Computed values

hybrid DFT (HSE06) run on N replacing O near the interface of an amorphous HfO2 layer on amorphous InGa3Zn2O8, a-InGa3Zn2O8 side, 0.1 Å from interface 1, local coordination 2 Hf + 1 In (remark: one site in one model; one charge is only metastable; the glass itself may hold the carrier; includes a wider rearrangement of the stack; not converged with the cell's size; its depth differs with its charge; this method missed its lab check; includes rebonding) finished: mass-weighted displacement ΔQ between the charge states (+1/0) = 47.2 amu^½ Å
hybrid DFT (HSE06) run on alpha-Al2O3 (R-3c), Te on O's site, net spin 1 μB at charge +1 and 0 μB at charge 0 finished: mass-weighted displacement ΔQ between the charge states (+1/0) = 2.64 amu^½ Å, largest displacement of an atom between the charge states (+1/0) = 0.20 Å
hybrid DFT (HSE06) run on 4H-SiC, Sc dopant on a Si site complexed with a vanadium dopant on a Si site, both defects at cubic (k) sites of the Si sublattice, net magnetic moment 1 μB at q = +1 and 0 μB at q = 0, not the lowest-energy form but a metastable one at q = 0 finished: mass-weighted displacement ΔQ between the charge states (+1/0) = 1.07 amu^½ Å, largest displacement of an atom between the charge states (+1/0) = 0.14 Å
HISS run on beta-Si3N4 (P6_3/m, hexagonal), B dopant on a Si site complexed with a C dopant on a N site, 3-fold Si-coordinated N site, mean distance 1.73 Å, total magnetic moment 1 μB for q = +1 and 0 μB for q = 0 finished: mass-weighted displacement ΔQ between the charge states (+1/0) = 3.00 amu^½ Å, largest displacement of an atom between the charge states (+1/0) = 0.59 Å
DD-r2SCAN run on C (Fd-3m, cubic), Mg at a substitutional site, total spin moment of 2 μB in the 0 charge state and 1 μB in the -1 charge state finished: mass-weighted displacement ΔQ between the charge states (0/-1) = 0.43 amu^½ Å, largest displacement of an atom between the charge states (0/-1) = 0.07 Å
hybrid DFT (HSE06) run on m-HfO2, C dopant on an O site complexed with a Sn dopant on a Hf site, at the O site with 3 Hf neighbors (average distance 2.08 Å), spin moment 0 μB in the +2 charge state and 1 μB in the +1 charge state, with the +2 charge state in a metastable structure (remark: one charge is never the lowest (negative U)) finished: mass-weighted displacement ΔQ between the charge states (+2/+1) = 3.04 amu^½ Å, largest displacement of an atom between the charge states (+2/+1) = 0.23 Å
DD-r2SCAN run on rutile GeO2 (P4_2/mnm, tetragonal), Mn dopant on a Ge site, total spin moment of 3 μB in the 0 charge state and 4 μB in the -1 charge state finished: mass-weighted displacement ΔQ between the charge states (0/-1) = 1.30 amu^½ Å, largest displacement of an atom between the charge states (0/-1) = 0.14 Å
HISS run on Si, Bi at a substitutional site complexed with C at a substitutional site, total spin moment of 0 μB in the +1 charge state and 1 μB in the 0 charge state finished: mass-weighted displacement ΔQ between the charge states (+1/0) = 2.00 amu^½ Å, largest displacement of an atom between the charge states (+1/0) = 0.34 Å
DFT (r2SCAN) run on GaAs, Ga-on-As antisite complexed with an As-site vacancy, total spin moment of 1 μB in the 0 charge state and 0 μB in the -1 charge state, with a metastable structure in the -1 charge state finished: mass-weighted displacement ΔQ between the charge states (0/-1) = 2.92 amu^½ Å, largest displacement of an atom between the charge states (0/-1) = 0.16 Å
HISS run on α-quartz SiO2 (P3221), Al on Si's site next to Sn on Si's site, net spin 2 μB at charge +1 and 1 μB at charge 0, in a metastable form at charge 0 finished: mass-weighted displacement ΔQ between the charge states (+1/0) = 3.41 amu^½ Å, largest displacement of an atom between the charge states (+1/0) = 0.22 Å
hybrid DFT (HSE06) run on bixbyite In2O3, C dopant on an O site complexed with the H interstitial, total spin moment of 1 μB in the +2 charge state and 0 μB in the +1 charge state (remark: it has rearranged away from the named sites; one charge is never the lowest (negative U)) finished: mass-weighted displacement ΔQ between the charge states (+2/+1) = 2.68 amu^½ Å, largest displacement of an atom between the charge states (+2/+1) = 0.18 Å
HISS run on ordered Hf0.5Zr0.5O2 (Pc, monoclinic), Hf-site vacancy, total spin moment of 0 μB in the -2 charge state and 1 μB in the -3 charge state, with a metastable structure in the -3 charge state (remark: one charge is never the lowest (negative U)) finished: mass-weighted displacement ΔQ between the charge states (-2/-3) = 5.50 amu^½ Å, largest displacement of an atom between the charge states (-2/-3) = 1.07 Å